Calculated properties

At the r2SCAN meta-GGA level, Ag3Ba5Sr (space group C2/m) shows a Sr-site Vzz of 5.80 ×10²¹ V/m², a strontium electric field gradient (EFG) asymmetry parameter of 0.33, a magnitude of the Sr quadrupole coupling constant of 42.8 MHz and a frequency of the uppermost Sr NQR line of 7.07 MHz.